Task: estimate the LAK result for a neutral Al vacancy (V_Al) (site 2 of 2) in trigonal GaAl2Sb3 (P3m1, no. 156) (24-atom supercell, referenced to the pure elements) (remark: doubtful: it includes the strain energy of another functional's geometry).
Answer: formation energy E_f 2.43 eV

Q: What does PET-OMat-S (machine-learned potential) give for a neutral Ga antisite on the Sb site (Ga_Sb) in trigonal GaBNSb (P3m1, no. 156) (36-atom supercell, referenced to the pure elements)?
A: The formation energy E_f is -0.17 eV.

Task: estimate the r2SCAN result for neutral interstitial Bi (Bi_i) in half-Heusler yttrium platinum bismuthide (24-atom supercell, referenced to the pure elements).
Answer: formation energy E_f 4.37 eV

Task: estimate the PET-OMat-S (machine-learned potential) result for a neutral H interstitial in InAl2As3 (P3m1) (54-atom cell, from the pure elements).
Answer: formation energy E_f 1.11 eV

Task: estimate the PBE result for a neutral Mg vacancy (V_Mg) in chalcopyrite magnesium silicon nitride (32-atom supercell, referenced to the pure elements) (remark: doubtful: it includes the strain energy of another functional's geometry).
Answer: formation energy E_f 5.54 eV

Q: What does CHGNet 0.3.0 (machine-learned potential) give for a neutral Ge interstitial in R8 Ge (R-3) (32-atom cell, from the pure elements)?
A: The formation energy E_f is 0.45 eV.

Q: What does MACE-MPA-0 (machine-learned potential) give for a neutral As vacancy (site 1 of 3) in Ga2SbAs (P3m1) (36-atom cell, from the pure elements)?
A: The formation energy E_f is 2.55 eV.

Task: estimate the LDA result for a neutral Sn vacancy (V_Sn) in monoclinic SnGeSb2Te5 (Cm, no. 8) (36-atom supercell, referenced to the pure elements) (remark: doubtful: it includes the strain energy of another functional's geometry).
Answer: formation energy E_f 1.58 eV